{"compound": "GaBNP", "space_group": "P3m1", "method": "r2SCAN", "volume [Å³/atom]": 11.8}